Relaxed structures from a DFT study of interstitial H in Sc2O3 (Ia-3)

They can include metastable forms and reference structures, such as a clean host or a free molecule. Learned potentials proposed many of the starting structures, and made any amorphous part.

A periodic cell (HO96Sc64, charge -1), relaxed in HSE06:
161
Lattice="9.8337 0 -9.8337 -9.8337 -9.8337 0 -9.8337 0 -9.8337" pbc="T T T"
O -1.388 -1.294 -18.726
O -3.981 -3.528 -18.403
O -6.206 -5.857 -18.278
Sc -2.806 -4.926 -17.218
Sc -2.109 -0.023 -17.186
Sc -9.832 -7.379 -16.857
Sc -4.919 -2.458 -16.87
O -8.543 -8.893 -16.136
O -6.194 -3.965 -16.125
O -3.634 -0.948 -16.118
O -5.857 -8.445 -16.04
O -3.965 -6.291 -16.028
O -0.941 -1.392 -16.037
O -3.508 -3.62 -15.781
O -11.224 -8.54 -15.686
O -8.444 -6.206 -15.691
Sc -2.458 -7.036 -14.753
Sc -7.384 -2.806 -14.76
Sc -0.023 -0.018 -14.756
Sc -7.37 -7.716 -14.747
Sc -4.821 -4.821 -14.655
Sc -2.548 -2.176 -14.642
O -1.246 -3.611 -13.883
O -3.528 -8.569 -13.816
O -13.366 -8.5 -13.815
O -6.291 -6.194 -13.799
O 1.388 -1.29 -13.814
O -8.897 -8.445 -13.457
O -10.774 -6.302 -13.457
O -0.948 -6.285 -13.468
O -5.947 -3.508 -13.454
O -6.215 -8.897 -13.367
O -8.569 -3.982 -13.362
O 1.334 -3.981 -13.366
H -3.519 -3.52 -13.353
O -4.049 -1.247 -13.445
O -3.62 -5.947 -13.342
O -1.316 -0.956 -13.344
Sc 0.02 -2.462 -12.66
Sc -4.926 -7.384 -12.64
Sc -2.176 -4.808 -12.382
Sc -12.66 -9.814 -12.296
Sc -7.733 -9.831 -12.297
Sc -11.936 -4.913 -12.291
Sc -7.036 -4.919 -12.292
Sc 7.021 0 -12.29
Sc -4.808 -2.548 -12.01
Sc -9.837 -7.376 -11.938
Sc -0.023 -7.352 -11.943
Sc 4.92 -2.457 -11.937
O -11.127 -8.886 -11.219
O -1.294 -8.892 -11.222
O -8.55 -5.861 -11.222
O 1.293 -5.852 -11.225
O -6.203 -0.941 -11.226
O 3.627 -0.938 -11.227
O -3.976 -8.451 -11.121
O -13.814 -8.446 -11.124
O -5.87 -6.317 -11.113
O -3.611 -4.049 -11.081
O -10.774 -3.527 -11.128
O -0.956 -3.51 -11.15
O -8.892 -1.388 -11.128
O 0.948 -1.385 -11.127
O -8.45 -8.544 -10.773
O -11.227 -6.207 -10.772
O -1.392 -6.203 -10.775
O -6.285 -3.634 -10.782
O 3.532 -3.623 -10.774
O -3.51 -1.316 -10.79
O 6.307 -1.294 -10.774
Sc -0.018 -4.922 -9.857
Sc -7.352 -2.109 -9.857
Sc -4.922 -0.023 -9.852
Sc -4.912 -9.832 -9.832
Sc -12.296 -7.733 -9.831
Sc -2.452 -7.718 -9.836
Sc -7.379 -7.028 -9.833
Sc 2.455 -7.023 -9.832
Sc -9.832 -4.912 -9.833
Sc -4.931 -4.923 -9.803
Sc -12.29 -2.812 -9.834
Sc -2.462 -2.826 -9.814
Sc 2.458 -2.104 -9.837
Sc -0.006 -0.006 -9.84
O -16.135 -8.543 -8.893
O -6.305 -8.547 -8.9
O -13.367 -6.215 -8.897
O -3.531 -6.22 -8.869
O -8.439 -3.627 -8.905
O 1.389 -3.623 -8.897
O -1.385 -1.293 -8.886
O 3.973 -1.388 -8.55
O -10.773 -8.45 -8.544
O -0.941 -8.45 -8.537
O -8.899 -6.305 -8.547
O 0.941 -6.302 -8.543
O -11.121 -3.976 -8.452
O -3.981 -3.532 -8.5
O -5.852 -1.391 -8.541
O -8.537 -0.941 -8.45
O -13.457 -8.897 -8.445
O -3.627 -8.904 -8.439
O -6.218 -5.877 -8.427
O -1.29 -3.98 -8.446
O 1.29 -0.939 -8.45
Sc -14.746 -7.37 -7.716
Sc -4.914 -7.382 -7.726
Sc -9.835 -2.452 -7.718
Sc 0.003 -2.463 -7.733
Sc -16.857 -9.832 -7.379
Sc -7.028 -9.832 -7.379
Sc -7.726 -4.915 -7.382
Sc -2.814 -4.92 -7.367
Sc 2.118 -4.913 -7.37
Sc -2.104 -0.003 -7.376
Sc -9.833 -7.379 -7.028
Sc -4.915 -2.457 -7.012
O -8.547 -8.899 -6.305
O -11.113 -5.87 -6.317
O -1.29 -5.857 -6.306
O -6.202 -3.977 -6.304
O -3.623 -0.94 -6.302
O -5.877 -8.427 -6.219
O -3.977 -6.304 -6.202
O -8.868 -3.531 -6.22
O 0.937 -3.533 -6.215
O -0.938 -1.393 -6.207
O -11.222 -8.55 -5.861
O -8.427 -6.218 -5.877
O -6.305 -1.29 -5.857
O 3.517 -1.279 -5.87
O -3.525 -3.624 -5.843
Sc -9.832 -9.832 -4.912
Sc -4.923 -9.803 -4.931
Sc -7.382 -7.726 -4.915
Sc -2.457 -7.012 -4.915
Sc -9.803 -4.931 -4.924
Sc -4.914 -4.914 -4.914
Sc -0.001 -4.915 -4.917
Sc -7.367 -2.814 -4.92
Sc -2.457 -2.103 -4.914
Sc -4.917 -0.001 -4.915
O -6.304 -6.202 -3.977
O -1.392 -3.623 -3.978
O 1.382 -1.287 -3.977
O -8.904 -8.439 -3.627
O -5.842 -3.525 -3.625
O -3.977 -1.392 -3.623
O -6.219 -8.868 -3.531
O -3.624 -5.843 -3.525
O -1.294 -0.94 -3.527
Sc -4.92 -7.367 -2.814
Sc 0.001 -2.456 -2.813
Sc -7.012 -4.915 -2.457
Sc 2.116 -0.001 -2.452
O -3.623 -3.977 -1.393
O -5.857 -6.305 -1.29
O -8.45 -8.537 -0.941
Sc -9.832 -9.832 0.002
Sc -4.915 -4.917 -0.001

A periodic cell (HO96Sc64, charge +1), relaxed in HSE06:
161
Lattice="9.8337 0 -9.8337 -9.8337 -9.8337 0 -9.8337 0 -9.8337" pbc="T T T"
O -1.388 -1.293 -18.726
O -3.977 -3.535 -18.376
O -6.208 -5.867 -18.284
Sc -2.808 -4.915 -17.202
Sc -2.108 0.001 -17.215
Sc -9.837 -7.374 -16.856
Sc -4.922 -2.463 -16.859
O -8.547 -8.894 -16.136
O -6.207 -3.98 -16.139
O -3.626 -0.945 -16.143
O -5.865 -8.446 -16.039
O -3.974 -6.306 -16.039
O -0.942 -1.388 -16.04
O -11.228 -8.543 -15.687
O -8.449 -6.211 -15.691
O -3.527 -3.628 -15.695
Sc -9.828 -9.832 -14.759
Sc -7.377 -2.814 -14.75
Sc -2.457 -2.12 -14.768
Sc -4.918 -9.832 -14.743
Sc -7.378 -7.724 -14.743
Sc -2.457 -7.024 -14.744
Sc -4.917 -4.919 -14.747
O -13.36 -8.539 -13.769
O -3.531 -8.542 -13.809
O -6.304 -6.207 -13.81
O -1.381 -3.623 -13.811
O 1.381 -1.295 -13.811
O -8.902 -8.449 -13.456
O -10.78 -6.303 -13.455
O -0.937 -6.303 -13.457
O -5.855 -3.524 -13.459
O -3.968 -1.392 -13.468
O -6.213 -8.892 -13.358
O -3.623 -5.856 -13.358
O -8.541 -3.977 -13.364
O 1.299 -3.982 -13.355
O -1.296 -0.939 -13.356
Sc -4.916 -7.375 -12.642
Sc 0.009 -2.47 -12.645
Sc -11.939 -4.911 -12.292
Sc -7.022 -4.917 -12.293
Sc -2.105 -4.916 -12.291
Sc -2.772 -0.039 -12.339
Sc 2.102 -0.001 -12.293
Sc 7.022 0 -12.29
Sc -9.838 -7.371 -11.939
Sc 0 -7.377 -11.939
Sc -4.922 -2.456 -11.946
Sc 4.919 -2.459 -11.942
O -11.188 -8.879 -11.201
O -1.291 -8.891 -11.222
O -8.543 -5.861 -11.226
O 1.317 -5.864 -11.216
O -3.623 -3.951 -11.224
O 3.62 -0.953 -11.224
O -6.199 -0.93 -11.203
O -3.977 -8.448 -11.126
O -5.858 -6.3 -11.125
O -10.775 -3.529 -11.127
O -0.936 -3.529 -11.126
O -8.89 -1.388 -11.127
O 0.935 -1.39 -11.127
O -13.929 -8.287 -11.027
O -8.468 -8.545 -10.776
O -11.213 -6.205 -10.761
O -1.38 -6.207 -10.776
O -6.306 -3.618 -10.778
O 3.526 -3.649 -10.778
O 6.303 -1.296 -10.776
O -3.519 -1.239 -10.786
H -14.556 -7.596 -10.691
Sc -12.205 -7.704 -9.751
Sc -2.459 -7.728 -9.837
Sc -7.378 -7.023 -9.836
Sc 2.442 -7.033 -9.82
Sc -9.827 -4.909 -9.834
Sc -4.92 -4.911 -9.837
Sc 0.004 -4.917 -9.835
Sc 4.921 -4.898 -9.819
Sc -12.288 -2.811 -9.835
Sc -2.45 -2.807 -9.835
Sc -7.394 -2.111 -9.839
Sc 2.459 -2.111 -9.835
Sc 0.003 -0.017 -9.835
Sc 4.917 -0.002 -9.838
Sc 9.829 0 -9.833
Sc -4.928 -0.088 -9.749
O -16.118 -8.555 -8.898
O -6.309 -8.544 -8.9
O -13.364 -6.217 -8.893
O -3.53 -6.203 -8.901
O -8.447 -3.624 -8.892
O 1.391 -3.629 -8.892
O -1.389 -1.292 -8.889
O -10.747 -8.45 -8.525
O -0.942 -8.446 -8.54
O -8.895 -6.302 -8.541
O 0.941 -6.31 -8.541
O -6.211 -5.855 -8.45
O -1.291 -3.976 -8.454
O -3.972 -3.516 -8.547
O -5.867 -1.406 -8.526
O 3.974 -1.394 -8.545
O 1.291 -0.944 -8.453
O -13.441 -8.898 -8.438
O -3.626 -8.892 -8.449
O -11.126 -3.977 -8.445
O -8.542 -0.94 -8.444
Sc -14.748 -7.379 -7.711
Sc -4.917 -7.374 -7.737
Sc -9.836 -2.459 -7.726
Sc 0.003 -2.464 -7.727
Sc -7.729 -4.917 -7.38
Sc -2.809 -4.917 -7.389
Sc 2.107 -4.92 -7.372
Sc -7.035 -0.001 -7.358
Sc -2.097 -0.011 -7.355
Sc 2.814 -0.003 -7.386
Sc -9.824 -7.371 -7.008
Sc -4.91 -2.462 -7.011
O -8.539 -8.899 -6.306
O -11.125 -5.858 -6.303
O -1.292 -5.856 -6.307
O -6.208 -3.969 -6.312
O -3.624 -0.94 -6.301
O -5.852 -8.451 -6.214
O -3.977 -6.305 -6.216
O -8.892 -3.531 -6.206
O 0.941 -3.532 -6.209
O -0.937 -1.393 -6.204
O -11.216 -8.543 -5.851
O -8.446 -6.211 -5.858
O -3.524 -3.622 -5.866
O -6.307 -1.289 -5.854
O 3.531 -1.295 -5.86
Sc -7.396 -7.745 -4.94
Sc -2.443 -7.011 -4.931
Sc -9.835 -4.919 -4.917
Sc -4.909 -4.887 -4.946
Sc 0.004 -4.914 -4.916
Sc -7.377 -2.809 -4.919
Sc -2.454 -2.104 -4.91
Sc 0 -0.006 -4.909
Sc 4.911 -0.019 -4.936
O -6.315 -6.198 -4.004
O -1.389 -3.626 -3.974
O 1.394 -1.292 -3.972
O -6.212 -8.895 -3.556
O -8.891 -8.449 -3.623
O -3.627 -5.838 -3.563
O -5.858 -3.53 -3.629
O -3.977 -1.39 -3.624
O -1.291 -0.942 -3.527
Sc -4.954 -7.331 -2.978
Sc 0.002 -2.459 -2.813
Sc -7.725 -9.832 -2.455
Sc -7.024 -4.911 -2.464
O -3.627 -3.983 -1.386
O -5.8 -6.374 -1.292
O -8.446 -8.545 -0.936

A periodic cell (HO96Sc64, net moment 1 μB), relaxed in HSE06:
161
Lattice="9.8337 0 -9.8337 -9.8337 -9.8337 0 -9.8337 0 -9.8337" pbc="T T T"
O -1.389 -1.294 -18.729
O -3.978 -3.532 -18.377
O -6.206 -5.867 -18.282
Sc -2.81 -4.915 -17.203
Sc -2.105 0 -17.216
Sc -9.838 -7.375 -16.854
Sc -4.921 -2.463 -16.857
O -8.548 -8.895 -16.137
O -6.207 -3.981 -16.143
O -3.626 -0.944 -16.146
O -5.864 -8.444 -16.039
O -3.975 -6.307 -16.04
O -0.939 -1.391 -16.039
O -11.231 -8.545 -15.687
O -8.448 -6.211 -15.688
O -3.526 -3.629 -15.693
Sc -9.829 -9.832 -14.759
Sc -7.377 -2.816 -14.752
Sc -2.456 -2.116 -14.767
Sc -7.379 -7.727 -14.744
Sc -2.457 -7.023 -14.745
Sc -4.917 -4.919 -14.748
Sc 4.915 0 -14.743
O -13.356 -8.541 -13.773
O -3.531 -8.543 -13.812
O -6.304 -6.207 -13.813
O -1.383 -3.625 -13.813
O 1.383 -1.292 -13.812
O -8.903 -8.446 -13.458
O -10.778 -6.304 -13.457
O -0.938 -6.305 -13.459
O -5.856 -3.524 -13.461
O -3.97 -1.395 -13.471
O -6.213 -8.893 -13.357
O -3.625 -5.856 -13.356
O -8.542 -3.978 -13.363
O 1.297 -3.983 -13.352
O -1.296 -0.939 -13.354
Sc -4.917 -7.375 -12.645
Sc 0.008 -2.47 -12.648
Sc -11.937 -4.911 -12.295
Sc -7.02 -4.917 -12.295
Sc -2.103 -4.916 -12.292
Sc -2.777 -0.037 -12.338
Sc 2.1 -0.001 -12.292
Sc 7.019 -0.001 -12.291
Sc -9.839 -7.371 -11.937
Sc 0.001 -7.378 -11.937
Sc -4.922 -2.455 -11.944
Sc 4.918 -2.461 -11.94
O -11.185 -8.878 -11.206
O -1.292 -8.894 -11.226
O -8.544 -5.859 -11.228
O 1.313 -5.864 -11.221
O -3.625 -3.953 -11.228
O 3.621 -0.951 -11.228
O -6.199 -0.93 -11.208
O -3.979 -8.448 -11.127
O -5.857 -6.302 -11.126
O -10.774 -3.526 -11.127
O -0.936 -3.526 -11.126
O -8.892 -1.39 -11.127
O 0.935 -1.392 -11.126
O -13.927 -8.289 -11.027
O -8.467 -8.545 -10.775
O -11.215 -6.203 -10.76
O -1.383 -6.205 -10.775
O -6.31 -3.621 -10.779
O 3.525 -3.649 -10.776
O 6.304 -1.296 -10.774
O -3.52 -1.24 -10.783
H -14.557 -7.598 -10.694
Sc -12.205 -7.706 -9.753
Sc -2.459 -7.73 -9.837
Sc -7.378 -7.02 -9.836
Sc 2.442 -7.031 -9.822
Sc -9.827 -4.909 -9.835
Sc -4.919 -4.911 -9.838
Sc 0.003 -4.918 -9.836
Sc 4.92 -4.898 -9.819
Sc -12.289 -2.814 -9.837
Sc -2.451 -2.81 -9.836
Sc -7.394 -2.11 -9.84
Sc 2.459 -2.11 -9.835
Sc 0.004 -0.017 -9.835
Sc 4.917 -0.002 -9.839
Sc 9.829 -0.001 -9.834
Sc -4.929 -0.092 -9.75
O -16.119 -8.556 -8.899
O -6.309 -8.545 -8.904
O -13.363 -6.215 -8.895
O -3.528 -6.202 -8.904
O -8.446 -3.625 -8.894
O 1.392 -3.631 -8.894
O -1.389 -1.291 -8.891
O -10.747 -8.451 -8.526
O -0.94 -8.445 -8.543
O -8.897 -6.306 -8.543
O 0.94 -6.312 -8.543
O -6.211 -5.854 -8.451
O -1.29 -3.976 -8.453
O -3.975 -3.514 -8.548
O -5.867 -1.408 -8.526
O 3.976 -1.395 -8.546
O 1.29 -0.944 -8.45
O -13.442 -8.898 -8.438
O -3.627 -8.894 -8.448
O -11.126 -3.979 -8.445
O -8.544 -0.94 -8.443
Sc -14.749 -7.381 -7.714
Sc -4.917 -7.374 -7.741
Sc -9.836 -2.459 -7.729
Sc 0.003 -2.464 -7.731
Sc -7.732 -4.917 -7.379
Sc -2.812 -4.917 -7.388
Sc 2.104 -4.921 -7.373
Sc -7.034 -0.001 -7.36
Sc -2.096 -0.011 -7.357
Sc 2.816 -0.002 -7.387
Sc -9.824 -7.371 -7.006
Sc -4.911 -2.463 -7.008
O -8.541 -8.9 -6.31
O -11.125 -5.858 -6.306
O -1.291 -5.855 -6.312
O -6.208 -3.97 -6.316
O -3.626 -0.938 -6.303
O -5.849 -8.449 -6.215
O -3.98 -6.305 -6.217
O -8.894 -3.53 -6.206
O 0.941 -3.532 -6.21
O -0.936 -1.395 -6.204
O -11.218 -8.544 -5.85
O -8.446 -6.21 -5.859
O -3.524 -3.621 -5.863
O -6.31 -1.288 -5.853
O 3.53 -1.294 -5.859
Sc -7.393 -7.747 -4.939
Sc -2.446 -7.009 -4.931
Sc -9.835 -4.919 -4.918
Sc -4.91 -4.888 -4.946
Sc 0.003 -4.915 -4.917
Sc -7.378 -2.812 -4.918
Sc -2.455 -2.102 -4.911
Sc 0.001 -0.005 -4.911
Sc 4.912 -0.018 -4.936
O -6.319 -6.196 -4.009
O -1.389 -3.625 -3.978
O 1.394 -1.292 -3.976
O -6.211 -8.898 -3.554
O -8.893 -8.445 -3.626
O -3.628 -5.835 -3.561
O -5.857 -3.528 -3.631
O -3.978 -1.392 -3.626
O -1.29 -0.94 -3.526
Sc -4.953 -7.33 -2.98
Sc 0.002 -2.459 -2.816
Sc -7.728 -9.832 -2.456
Sc -7.021 -4.914 -2.465
O -3.627 -3.985 -1.388
O -5.799 -6.379 -1.289
O -8.446 -8.547 -0.935

A periodic cell (HO96Sc64, charge +1), relaxed in HSE06:
161
Lattice="9.8337 0 -9.8337 -9.8337 -9.8337 0 -9.8337 0 -9.8337" pbc="T T T"
O -1.386 -1.284 -18.735
O -3.972 -3.524 -18.381
O -6.202 -5.853 -18.283
Sc -11.935 -9.825 -17.218
Sc -2.805 -4.907 -17.218
Sc -9.831 -7.37 -16.863
Sc -4.912 -2.448 -16.866
O -8.538 -8.885 -16.145
O -6.205 -3.97 -16.143
O -0.939 -1.382 -16.051
O -3.62 -0.935 -16.148
O -5.856 -8.436 -16.048
O -3.969 -6.301 -16.028
O -11.217 -8.534 -15.7
O -8.442 -6.2 -15.697
O -3.527 -3.62 -15.694
Sc -9.831 -9.823 -14.763
Sc -7.375 -7.719 -14.757
Sc -2.449 -7.018 -14.767
Sc -4.929 -4.906 -14.778
Sc -7.379 -2.801 -14.762
Sc -2.455 -2.098 -14.766
O -13.355 -8.536 -13.816
O -3.531 -8.51 -13.813
O -6.296 -6.201 -13.809
O -1.35 -3.62 -13.838
O 1.393 -1.285 -13.821
O -8.89 -8.442 -13.466
O -10.771 -6.298 -13.47
O -0.91 -6.308 -13.479
O -5.854 -3.523 -13.46
O -3.986 -1.372 -13.473
O -6.206 -8.886 -13.367
O -8.541 -3.967 -13.371
O 1.302 -3.97 -13.372
O -1.292 -0.94 -13.374
O -3.622 -5.793 -13.302
Sc 0.017 -2.436 -12.666
Sc -4.926 -7.385 -12.644
Sc -12.642 -9.831 -12.306
Sc -7.725 -9.83 -12.303
Sc -2.808 -9.827 -12.3
Sc -11.939 -4.91 -12.302
Sc -7.036 -4.908 -12.297
Sc -1.936 -4.947 -12.347
H -4.057 -4.716 -12.081
Sc -9.838 -7.371 -11.953
Sc -4.996 -2.364 -11.974
Sc 0.026 -7.389 -11.932
Sc 4.923 -2.452 -11.949
O -3.721 -4.088 -11.39
O -11.125 -8.896 -11.228
O -1.29 -8.884 -11.228
O -8.542 -5.858 -11.231
O 1.301 -5.845 -11.226
O -6.222 -0.907 -11.226
O 3.627 -0.935 -11.23
O -13.805 -8.46 -11.132
O -3.977 -8.44 -11.132
O -5.85 -6.278 -11.122
O -10.772 -3.525 -11.135
O -0.978 -3.52 -11.138
O -8.896 -1.376 -11.134
O 0.939 -1.388 -11.134
O -8.445 -8.54 -10.783
O -11.223 -6.207 -10.785
O -1.358 -6.206 -10.782
O -6.309 -3.6 -10.78
O 3.536 -3.619 -10.784
O -3.547 -1.347 -10.799
O 6.309 -1.285 -10.786
Sc -14.746 -9.823 -9.826
Sc -9.822 -9.821 -9.845
Sc -4.914 -9.832 -9.843
Sc -0.004 -9.827 -9.837
Sc -12.288 -7.725 -9.842
Sc -2.459 -7.718 -9.844
Sc -7.389 -7.029 -9.843
Sc 2.473 -7.014 -9.84
Sc -9.838 -4.912 -9.844
Sc -4.998 -4.922 -9.756
Sc 0.023 -4.916 -9.824
Sc -12.29 -2.805 -9.843
Sc -2.408 -2.765 -9.805
Sc -7.392 -2.091 -9.833
Sc 2.468 -2.101 -9.844
O -16.128 -8.536 -8.899
O -6.303 -8.536 -8.903
O -13.357 -6.206 -8.891
O -3.544 -6.192 -8.914
O -8.446 -3.617 -8.904
O 1.396 -3.619 -8.898
O -1.391 -1.289 -8.904
O -0.941 -8.433 -8.551
O -8.892 -6.301 -8.554
O -3.961 -3.513 -8.604
O -5.858 -1.382 -8.551
O 3.979 -1.382 -8.55
O -13.454 -8.892 -8.453
O -3.62 -8.883 -8.455
O -10.77 -8.446 -8.549
O 0.947 -6.296 -8.548
O -11.123 -3.97 -8.453
O -1.279 -3.961 -8.451
O -8.543 -0.93 -8.45
O 1.293 -0.935 -8.455
O -6.221 -5.86 -8.437
Sc -14.746 -7.368 -7.732
Sc -4.908 -7.387 -7.732
Sc -9.837 -2.447 -7.739
Sc 0.021 -2.45 -7.723
Sc -16.854 -9.824 -7.379
Sc -11.936 -9.819 -7.373
Sc -7.022 -9.829 -7.384
Sc -7.736 -4.904 -7.381
Sc -2.802 -4.915 -7.387
Sc 2.112 -4.915 -7.38
Sc -9.828 -7.371 -7.035
Sc -4.912 -2.443 -7.036
O -8.541 -8.885 -6.313
O -11.118 -5.852 -6.314
O -1.289 -5.849 -6.319
O -6.201 -3.965 -6.327
O -3.621 -0.93 -6.315
O -5.855 -8.44 -6.22
O -3.969 -6.3 -6.225
O -8.882 -3.517 -6.222
O 0.947 -3.52 -6.215
O -0.936 -1.374 -6.22
O -11.225 -8.528 -5.861
O -8.435 -6.201 -5.875
O -3.523 -3.617 -5.892
O -6.293 -1.284 -5.867
O 3.532 -1.286 -5.866
Sc -9.801 -4.902 -4.956
Sc -14.746 -9.823 -4.926
Sc -9.83 -9.828 -4.924
Sc -4.913 -9.82 -4.934
Sc -7.368 -7.722 -4.927
Sc -2.454 -7.015 -4.926
Sc -4.91 -4.913 -4.932
Sc 0 -4.91 -4.924
Sc -7.359 -2.802 -4.926
Sc -2.456 -2.098 -4.927
O -6.297 -6.204 -3.988
O -1.389 -3.617 -3.988
O 1.39 -1.284 -3.985
O -8.889 -8.439 -3.632
O -5.846 -3.523 -3.64
O -3.971 -1.373 -3.637
O -6.206 -8.888 -3.541
O -3.622 -5.851 -3.543
O -1.29 -0.931 -3.541
Sc -4.911 -7.372 -2.82
Sc -0.003 -2.45 -2.819
Sc -7.739 -9.817 -2.473
Sc -7.01 -4.911 -2.469
O -3.621 -3.97 -1.395
O -5.848 -6.302 -1.299
O -8.442 -8.532 -0.944
Sc -4.909 -4.91 -0.007

A periodic cell (HO96Sc64, net moment 1 μB), relaxed in HSE06:
161
Lattice="9.8337 0 -9.8337 -9.8337 -9.8337 0 -9.8337 0 -9.8337" pbc="T T T"
O -1.386 -1.292 -18.727
O -3.976 -3.529 -18.381
O -6.207 -5.857 -18.279
Sc -2.807 -4.92 -17.215
Sc -2.103 0 -17.209
Sc -9.833 -7.374 -16.855
Sc -4.917 -2.455 -16.861
O -8.54 -8.892 -16.138
O -6.204 -3.975 -16.135
O -3.624 -0.938 -16.137
O -5.856 -8.445 -16.043
O -3.975 -6.3 -16.039
O -0.94 -1.387 -16.042
O -11.22 -8.54 -15.691
O -8.444 -6.208 -15.691
O -3.52 -3.62 -15.719
Sc -9.834 -9.832 -14.751
Sc -7.373 -7.726 -14.751
Sc -2.455 -7.026 -14.752
Sc -7.38 -2.808 -14.755
Sc -4.907 -4.908 -14.742
Sc -2.462 -2.101 -14.747
O -13.363 -8.532 -13.812
O -3.528 -8.547 -13.812
O -6.3 -6.204 -13.81
O -1.347 -3.622 -13.832
O 1.388 -1.291 -13.811
O -8.893 -8.445 -13.459
O -10.773 -6.303 -13.458
O -0.938 -6.302 -13.459
O -5.883 -3.52 -13.455
O -3.996 -1.347 -13.456
O -6.21 -8.893 -13.364
O -3.619 -5.884 -13.355
O -8.546 -3.977 -13.363
O 1.302 -3.977 -13.364
H -3.56 -3.56 -13.395
O -1.298 -0.943 -13.363
Sc -4.919 -7.38 -12.643
Sc 0.008 -2.457 -12.649
Sc -12.648 -9.826 -12.292
Sc -7.729 -9.832 -12.293
Sc -11.937 -4.915 -12.293
Sc -7.026 -4.918 -12.29
Sc -2.101 -4.912 -12.297
Sc 7.023 -0.001 -12.293
Sc -9.834 -7.374 -11.939
Sc 0.001 -7.374 -11.938
Sc -4.912 -2.463 -11.936
Sc 4.919 -2.458 -11.939
O -11.125 -8.892 -11.222
O -1.291 -8.892 -11.221
O -8.543 -5.858 -11.222
O 1.294 -5.856 -11.222
O -3.621 -3.997 -11.182
O -6.207 -0.941 -11.221
O 3.626 -0.939 -11.223
O -13.81 -8.446 -11.125
O -3.976 -8.447 -11.125
O -5.861 -6.306 -11.124
O -10.773 -3.528 -11.127
O -0.942 -3.528 -11.133
O -8.892 -1.387 -11.126
O 0.942 -1.387 -11.127
O -8.446 -8.542 -10.775
O -11.222 -6.208 -10.774
O -1.386 -6.208 -10.775
O -6.302 -3.625 -10.773
O 3.531 -3.624 -10.774
O -3.527 -1.298 -10.777
O 6.306 -1.292 -10.775
Sc -12.291 -7.729 -9.833
Sc -2.457 -7.728 -9.834
Sc -7.377 -7.024 -9.833
Sc 2.46 -7.021 -9.834
Sc -9.833 -4.916 -9.834
Sc -4.922 -4.921 -9.823
Sc 0.002 -4.917 -9.836
Sc -12.291 -2.811 -9.835
Sc -2.457 -2.815 -9.827
Sc -7.374 -2.103 -9.834
Sc 2.46 -2.104 -9.836
Sc -4.916 -0.001 -9.833
Sc 0 0 -9.835
Sc 4.918 0 -9.835
O -16.136 -8.541 -8.893
O -6.304 -8.542 -8.895
O -13.362 -6.21 -8.894
O -3.529 -6.211 -8.889
O -8.445 -3.624 -8.896
O 1.39 -3.624 -8.895
O -1.386 -1.292 -8.893
O -10.773 -8.447 -8.543
O -0.939 -8.445 -8.542
O -8.894 -6.304 -8.543
O 0.942 -6.303 -8.542
O -3.976 -3.529 -8.533
O -5.856 -1.387 -8.541
O 3.977 -1.387 -8.545
O -13.457 -8.893 -8.446
O -3.624 -8.895 -8.446
O -6.211 -5.862 -8.442
O -11.124 -3.976 -8.448
O -1.29 -3.977 -8.447
O -8.54 -0.94 -8.446
O 1.293 -0.94 -8.448
Sc -14.749 -7.374 -7.727
Sc -4.915 -7.376 -7.729
Sc -9.832 -2.458 -7.729
Sc 0.002 -2.458 -7.73
Sc -16.854 -9.833 -7.375
Sc -7.023 -9.832 -7.378
Sc -7.728 -4.916 -7.377
Sc -2.812 -4.917 -7.373
Sc 2.108 -4.917 -7.375
Sc -2.104 -0.001 -7.375
Sc -9.832 -7.377 -7.025
Sc -4.916 -2.458 -7.019
O -8.542 -8.894 -6.305
O -11.122 -5.861 -6.307
O -1.29 -5.856 -6.305
O -6.207 -3.976 -6.305
O -3.623 -0.94 -6.304
O -5.861 -8.441 -6.212
O -3.976 -6.304 -6.209
O -8.888 -3.529 -6.212
O 0.941 -3.529 -6.211
O -0.939 -1.388 -6.209
O -11.22 -8.543 -5.859
O -8.44 -6.211 -5.863
O -3.528 -3.624 -5.855
O -6.304 -1.291 -5.857
O 3.528 -1.289 -5.862
Sc -4.92 -9.822 -4.923
Sc -7.376 -7.728 -4.917
Sc -2.457 -7.018 -4.917
Sc -9.821 -4.922 -4.922
Sc -4.915 -4.916 -4.917
Sc 0 -4.916 -4.917
Sc -7.372 -2.812 -4.918
Sc -2.457 -2.104 -4.916
Sc -4.915 0 -4.917
Sc 0.001 0 -4.917
O -6.304 -6.208 -3.977
O -1.388 -3.624 -3.977
O 1.387 -1.29 -3.977
O -8.894 -8.445 -3.625
O -5.853 -3.528 -3.625
O -3.975 -1.388 -3.625
O -6.21 -8.888 -3.53
O -3.624 -5.854 -3.529
O -1.291 -0.94 -3.529
Sc -4.916 -7.372 -2.813
Sc 0 -2.458 -2.812
Sc -7.018 -4.916 -2.459
Sc 2.106 0.001 -2.459
O -3.623 -3.976 -1.389
O -5.856 -6.304 -1.292
O -8.444 -8.541 -0.941
Sc -4.915 -4.916 -0.001
Sc 0.001 0.001 0
